Calculated properties

extra H atom at an interstitial site near the amorphous SiO2/amorphous InGaZnO4 interface, 0.6 Å inside a-SiO2 from interface 2, coordinated by 1 O (q = +1) or by 1 In and 1 Zn (q = -1); HISS (remark: one site in one model; shallow levels aren't counted); q for E_VBM ≤ EF ≤ E_CBM in a-InGaZnO4 1 e
V_O with added Cl near the a-Al2O3/a-InGaZnO4 interface, 1.5 Å into the a-InGaZnO4 from interface 1; r2SCAN meta-GGA (remark: one site in one model; shallow levels aren't counted); q for E_VBM ≤ EF ≤ E_CBM in a-InGaZnO4 1 e
O vacancy in the vicinity of the a-InGaZnO4/a-HfO2 interface, 1.1 Å into the a-HfO2 from interface 1; TASK (remark: one site in one model; shallow levels aren't counted; a nearby site is lower; a lower state of another sort isn't counted; a lower structure may be missing); q for E_VBM ≤ EF ≤ E_CBM in a-InGaZnO4 2 e